- Ba₂ScBiO₆ in Fm3̄m: DFT (PBEsol) GH 85.34 GPa, isotropic Young's modulus in the Voigt–Reuss–Hill (VRH) scheme 211.7 GPa, single-crystal elastic constant C11 258.9 GPa, single-crystal elastic constant C12 74.12 GPa, single-crystal elastic constant C44 80.95 GPa
- ZnHg2SeTe2 in P3m1: PET-OMat-S (machine-learned potential) GH 14.56 GPa, isotropic Young's modulus in the Voigt–Reuss–Hill (VRH) scheme 38.77 GPa, single-crystal elastic constant C11 61.09 GPa, single-crystal elastic constant C12 27.85 GPa, single-crystal elastic constant C13 24.66 GPa, single-crystal elastic constant C33 68.31 GPa